First-principles data

compound	symmetry	theory	formation energy [eV/atom]
barium cadmium tungsten oxide Ba₂CdWO₆	C2/m	HSE	-2.42
titanium vanadium cobalt boride TiV₂Co₃B₃	Amm2	r²SCAN	-0.61
manganese rhodium boride MnRh₆B₃	P6₃mc	r²SCAN	-0.35
BaPtSbH	P3m1	GGA-PBEsol	-0.74